TiIrGe (No. 190), Ga incorporated on the Ge sublattice, substituted fraction x = 1/12 by PBEsol (remark: doubtful: the average over energy may be far from the value at the Fermi level itself, and can even change the other way) → density of states N(E) averaged over approximately E_F ± 0.4 eV 0.461 states/eV per atom
Mo4Cr (I4/m), neutral Mo-on-Cr antisite, 25-atom cell by TM → density of states N(E) averaged over approximately E_F ± 0.4 eV 0.695 states/eV per atom
VMnAl2 (No. 123), neutral He interstitial, 32-atom supercell, referenced to the pure elements by PBEsol (remark: doubtful: the cell isn't fully relaxed) → defect formation energy 4.7 eV
Nb5Pd4As4 (No. 87), (110)-oriented surface, 14.8 Å thick by vdW-DF2 (remark: doubtful: it includes the strain energy of another functional's geometry) → surface energy γ 1.0 J/m^2
In7Te10 (R32) by LDA → computed width of the largest electronic gap close to E_F 0.739 eV, computed HOMO-LUMO gap 0.739 eV
Zr2Rh2InGa (No. 38) by LDA → density of states N(E) averaged over approximately E_F ± 0.4 eV 0.742 states/eV per atom
AgZnGa (No. 107) by HISS → density of states N(E) averaged over approximately E_F ± 0.2 eV 0.206 states/eV per atom, average band velocity magnitude at E_F 13.95 10⁵ m/s
Fe2Pd5 (No. 15), (001)-oriented surface, 3.5 Å thick by HISS → computed band gap 0.0 eV
CaLaZnIn (No. 216), Ga incorporated on the In sublattice, substituted fraction x = 1/8 by SevenNet-0 (machine-learned potential) → substitution energy -0.1 eV
Sr2MnReSi2 (No. 115) by N12 → total magnetic moment per atom 0.4 Bohr magnetons per atom
ZnTe (F-43m), Pt substituting for Zn, 1 in 16 by TASK (remark: doubtful) → cell spin magnetic moment 1.985 μB, highest spin magnetic moment among all atomic sites 0.730 μB
HfNi6Sn (P4/mmm), neutral Sn vacancy, 32-atom cell, from the pure elements by PBEsol → defect formation energy 3.4 eV
Ba8As4SeS (F-43m) by SCAN0 (remark: doubtful: it includes the strain energy of another functional's geometry) → Ba4As2S–Ba4As2Se mixing energy (Fd-3m endmembers as reference) 0.846 meV per atom
CuAl2-type AgIn2, Na incorporated on the In sublattice, substituted fraction x = 1/16 by MS0 → density of states N(E) averaged over approximately E_F ± 0.4 eV 0.375 states/eV per atom
IrCoCuAl (F-43m) by SevenNet-0 (machine-learned potential) → shear modulus (VRH average) 46.99 GPa, Young's modulus (Voigt–Reuss–Hill average) 130.9 GPa, elastic stiffness c11 222.8 GPa, elastic stiffness c12 192.4 GPa, elastic stiffness c44 95.52 GPa, ν (Hill average) 0.392
TaNbWSi6 (No. 42) by BEEF-vdW → density of states N(E) averaged over approximately E_F ± 0.2 eV 0.261 states/eV per atom
CuNi2Ag3Al2 (No. 25) by r2SCAN → volume 14 Å³ per atom
Ag9Cu (No. 123), (110)-oriented surface, 8.1 Å thick by HSE06 (remark: doubtful: it includes the strain energy of another functional's geometry) → surface energy γ 0.9 J/m^2
YPdGa (No. 62) by r2SCAN+SOC (remark: doubtful: it includes the strain energy of another functional's geometry) → enthalpy of formation -1.0 eV per atom
HfTa2Nb2 (R-3m) by PET-MAD-S 1.6 (machine-learned potential) (remark: without LO-TO splitting) → top zone-centre optical mode 165 cm^-1
Zn3S2Te (No. 186), (10-10)-oriented surface, 10.3 Å thick by HSE06 → electron affinity (EA) 3.8 eV
TaMn4Zn (F-43m) by r2SCAN → density of states N(E) averaged over approximately E_F ± 0.4 eV 1.009 states/eV per atom, spin polarization P close to the Fermi level 36.25 %
SrMgPdSi2 (No. 119), Pt incorporated on the Pd sublattice, substituted fraction x = 1/5 by HSE06 → density of states N(E) averaged over approximately E_F ± 0.4 eV 0.274 states/eV per atom
Mg3CdF8 (Cmmm), neutral Mg vacancy (site 1 of 2), 24-atom cell by PBEsol (remark: doubtful: the moment doesn't fit the electron count, so bands are partly filled on this k-mesh) → cell spin magnetic moment 1.502 μB, highest spin magnetic moment among all atomic sites 0.250 μB
TbHg (No. 221), (110)-oriented surface, 5.2 Å thick by r2SCAN → total magnetic moment per atom 3.3 Bohr magnetons per atom
KLaZrSnO6 (No. 82) by WC → computed band gap 3.8 eV
MoCo3Al2 (No. 123), (101)-oriented surface, 5.2 Å thick by PET-OMat-S (machine-learned potential) → surface energy γ 2.6 J/m^2
W2Mo (Cmcm), (001) surface, 4.5 Å film by PET-OMat-S (machine-learned potential) → surface energy γ 2.9 J/m^2
RhSbSe (No. 198), Pb incorporated on the Sb sublattice, substituted fraction x = 1/16 by r2SCAN → substitution energy 1.2 eV
SrAl2Te4 (Cccm), Sn substituting for Al, 1 in 8 by r2SCAN+D3(BJ)-ATM (remark: doubtful: it includes the strain energy of another functional's geometry) → substitution energy 1.6 eV
CdZn3Sn2O8 (No. 166), neutral vacant Zn site, periodic cell with 28 atoms by HSEsol → computed width of the largest electronic gap close to E_F 1.145 eV, computed HOMO-LUMO gap 0.000 eV, cell spin magnetic moment 2 μB, highest spin magnetic moment among all atomic sites 0.368 μB
NbRu2Al (No. 225), Ga incorporated on the Al sublattice, substituted fraction x = 1/8 by r2SCAN+SOC → substitution energy 0.6 eV